Calculated properties

| Formula | Space group | Theory | V/N [Å³ per atom] |
|---|---|---|---|
| Mg<sub>2</sub>AlF<sub>7</sub> | Cm, monoclinic | hybrid DFT (HSE06) | 11.7 |